Q: What does r²SCAN+rVV10 give for Tl3La2Cl15 [R32]?
A: The density is 2.19 g/cm³, the energy above competing phases is 140 meV/atom and the cohesive energy is 3.33 eV/atom.

Task: estimate the r²SCAN+U+rVV10 result for Gd2MgMnO6 [#148].
Answer: density 7.45 g/cm³ and energy above competing phases 30 meV/atom

Task: estimate the r2SCAN result for LaRhGe2 [Cmcm].
Answer: density 7.77 g/cm³, energy above competing phases -13 meV/atom, cohesive energy 5.21 eV/atom and states at Fermi level 0.44 per eV per atom

Q: What does r²SCAN+U give for BaSrCrF6 [#47]?
A: The density is 3.49 g/cm³.

Q: What does r2SCAN give for Ba2Bi2Nb3O12 [#139]?
A: The density is 7.28 g/cm³, the energy above competing phases is 49 meV/atom, the cohesive energy is 5.90 eV/atom and the states at Fermi level is 0.10 per eV per atom.

Q: What does r2SCAN give for NiCr2S4 [#141]?
A: The density is 4.10 g/cm³, the cohesive energy is 4.24 eV/atom and the states at Fermi level is 0.47 per eV per atom.

Task: estimate the r²SCAN+rVV10 result for GdBi2O4Cl [#123].
Answer: density 8.39 g/cm³, energy above competing phases -82 meV/atom and cohesive energy 5.03 eV/atom

Task: estimate the r2SCAN result for CeTiB4 [#191].
Answer: density 6.20 g/cm³, cohesive energy 6.40 eV/atom and states at Fermi level 0.394 per eV per atom

Q: What does r2SCAN give for ScReSn4 [I4/mcm]?
A: The density is 8.80 g/cm³, the energy above competing phases is 43 meV/atom, the cohesive energy is 4.30 eV/atom and the states at Fermi level is 0.15 per eV per atom.

Task: estimate the r2SCAN result for ScHfPt2In [#136].
Answer: density 12.70 g/cm³, energy above competing phases 7 meV/atom, cohesive energy 5.93 eV/atom and states at Fermi level 0.58 per eV per atom

Q: What does PBE give for Cs6Pd2Pt [#174]?
A: The density is 4.99 g/cm³ and the cohesive energy is 1.88 eV/atom.

Q: What does PBE give for ZrRhB [#189]?
A: The density is 8.40 g/cm³, the energy above competing phases is 103 meV/atom, the cohesive energy is 6.87 eV/atom and the states at Fermi level is 0.34 per eV per atom.

Task: estimate the r²SCAN+rVV10 result for CoMoCl5 [P4/n].
Answer: density 3.54 g/cm³, energy above competing phases 81 meV/atom and cohesive energy 3.61 eV/atom

Q: What does r²SCAN+D4 give for IrTeI [#59]?
A: The density is 8.55 g/cm³, the energy above competing phases is 31 meV/atom and the states at Fermi level is 0.13 per eV per atom.

Q: What does r²SCAN+rVV10 give for cesium chromium trichloride [#15]?
A: The density is 3.57 g/cm³ and the cohesive energy is 3.58 eV/atom.

Task: estimate the r2SCAN result for (H3O)Na3(SO4)2·H2O [#1].
Answer: density 1.92 g/cm³, energy above competing phases 33 meV/atom and cohesive energy 4.00 eV/atom

Q: What does PBE give for HfIrBe [#62]?
A: The density is 14.34 g/cm³, the energy above competing phases is -62 meV/atom, the cohesive energy is 6.59 eV/atom and the states at Fermi level is 0.55 per eV per atom.

Q: What does PBE give for barium zinc oxysulfide [#63]?
A: The density is 5.22 g/cm³, the energy above competing phases is -23 meV/atom and the cohesive energy is 4.09 eV/atom.

Task: estimate the r2SCAN result for LuCo4B [#191].
Answer: density 9.75 g/cm³, energy above competing phases 53 meV/atom, cohesive energy 5.14 eV/atom and states at Fermi level 0.98 per eV per atom

Q: What does r²SCAN+U+rVV10 give for RhMo(OH)6 [#146]?
A: The density is 4.47 g/cm³.

Q: What does r²SCAN+U give for iron(II) iodide [#12]?
A: The density is 4.98 g/cm³ and the energy above competing phases is -196 meV/atom.
In experiments on FeI2 (P-3m1), the density is 5.3 g/cm³.

Q: What does r²SCAN+U give for Ca2Fe2O5 [C2/c]?
A: The density is 4.19 g/cm³.
Measurements on Ca2Fe2O5 (orthorhombic, Pnma) find a density of 4026 kg/m³, or 4.026 g/cm³ (X-ray density).

Q: What does PBE give for lead iodide [#166]?
A: The density is 5.15 g/cm³, the energy above competing phases is -674 meV/atom and the cohesive energy is 2.53 eV/atom.
Measurements on PbI2 (P-3m1) find a density of 6.12 g/cm³ (specific gravity) and a cohesive energy of 2.02 eV per atom (heats of formation).

Task: estimate the PBE result for Sc3Pb [#221].
Answer: density 5.96 g/cm³, energy above competing phases 33 meV/atom, cohesive energy 4.11 eV/atom and states at Fermi level 0.89 per eV per atom

Task: estimate the r2SCAN result for RbCaN [#129].
Answer: density 3.51 g/cm³ and cohesive energy 2.86 eV/atom

Task: estimate the r2SCAN result for LiGd2RuO6 [#14].
Answer: density 7.47 g/cm³, energy above competing phases -23 meV/atom and cohesive energy 5.97 eV/atom

Task: estimate the r²SCAN+U+rVV10 result for TiCl3 [C2].
Answer: density 2.75 g/cm³
Measurements on TiCl3 (hexagonal) find a density of 2.64 g/cm³ (298 K).

Task: estimate the r2SCAN result for Ti6AlSi [P-6m2].
Answer: density 4.44 g/cm³, energy above competing phases 34 meV/atom, cohesive energy 4.93 eV/atom and states at Fermi level 0.61 per eV per atom

Q: What does r2SCAN give for Ra2NiIrO6 [#225]?
A: The density is 9.77 g/cm³, the energy above competing phases is 25 meV/atom and the cohesive energy is 4.99 eV/atom.

Task: estimate the PBE result for YCl3 [C2/m].
Answer: density 2.25 g/cm³, energy above competing phases -892 meV/atom and cohesive energy 4.48 eV/atom
As measured, YCl3 (C2/m) has a density of 2.61 g/cm³ (monoclinic, 298 K, X-ray density) and a cohesive energy of 4.64 eV per atom (heats of formation).

Task: estimate the r2SCAN result for K3GdF6 [#14].
Answer: density 3.42 g/cm³, energy above competing phases 33 meV/atom and cohesive energy 4.71 eV/atom

Q: What does vdW-DF3-opt2 give for calcium iodide [#164]?
A: The density is 4.14 g/cm³ and the energy above competing phases is -646 meV/atom.
In the lab, it shows a density of 3.96 g/cm³ (288 to 298 K).